First-principles data

gallium arsenide (GaAs), As–Be defect pair (As(Ga)–Be(Ga)), Cs-symmetric defect, net charge 0 by PBEsol at r²SCAN's lattice => mean Be–As distance over 4 neighbors of the defect Be atom in a 64-site cell with one k-point 2.271 Å